Computed values

formula; space group; case; theory; remark; result
rhombohedral Al2Ga3P2Sb3; R3m; +2.25% shear strain between [11-20] and [1-100]; HSE; -; "calculated smallest valence-to-conduction band gap at the same k-point 0.695 eV; strain energy 1.765 meV per atom; shear stress τ 0.992 GPa"
CdHOBr; P63mc; +4.5% biaxial strain in the (0001) plane; LDA; -; calculated smallest valence-to-conduction band gap at the same k-point 1.398 eV
trigonal Zn2NaKAs2; P-3m1; -; HSE; -; average electron effective mass 0.11 m_e
rhombohedral Ga2InBSb4; R3m; -; GGA-PBEsol; -; "average DOS within approximately ±0.2 eV of the Fermi level 0.090 states/eV per atom; arithmetic mean of the Voigt and Reuss shear moduli 29.09 GPa; E_Hill 74.18 GPa; second-order elastic constant C11 91.01 GPa; second-order elastic constant C12 35.69 GPa; second-order elastic constant C13 30.79 GPa"
hexagonal Ta3C2As; P63/mmc; -; r²SCAN; -; average DOS within approximately ±0.4 eV of the Fermi level 0.417 states/eV per atom
monoclinic InSbF6; C2/m; -; r²SCAN50; -; calculated smallest valence-to-conduction band gap at the same k-point 7.734 eV
monoclinic Sr4BrCl7; Pm; -; TM; -; formation energy -2.60 eV atom⁻¹
orthorhombic NbWS2Se2; Amm2; -; BEEF-vdW; -; average DOS within approximately ±0.4 eV of the Fermi level 0.486 states/eV per atom
tetragonal SnAlCuS4; I-4; -; GGA-PBEsol; -; Debye temperature ΘD from the average sound velocity 306.3 K
cubic TaCrBa2O6; Fm-3m; -; GGA-PBEsol; not the ground state; atomic volume 12.8 A^3/atom
GaAlN2; P4/nmm; +1.5% shear strain between [110] and [001]; GGA-PBEsol; without LO-TO splitting; highest phonon wavenumber at q = 0 (without LO–TO splitting) 714 1/cm
Zn3S2Se; I-4m2; -1% biaxial strain in the (100) plane; PET-OMat-S (machine-learned potential); -; atomic volume 21.0 A^3/atom
Cd2Al2Se5; P-3m1; -; rVV10; -; compression modulus 40 GPa
HfW2VC4; P4/mmm; on the lattice of HfTa2VC4; GGA-PBEsol; -; average DOS within approximately ±0.2 eV of the Fermi level 0.472 states/eV per atom
BeMgCd2Te4; Cm; -; GGA-PBEsol; -; "mean electronic dielectric constant ε∞ 7.668; n_avg (long-wavelength limit, mean over directions) 2.769"
monoclinic PbSn2GeSe2Te2; Pm; -; r²SCAN; doubtful: it includes the strain energy of another functional's geometry; formation energy -0.31 eV atom⁻¹